First-principles data

CsPbO$_6$I in P312, trigonal (constrained to the CsGeO$_6$I lattice) was studied in LAK, where its calculated lowest direct band-gap energy E$_{dir}$ equals 3.283 eV. Within PET-OMAD-S (machine-learned potential), Mg2Cd3ZnS6 in C222 is found to have a cell volume per atom of 23 Å^3/atom.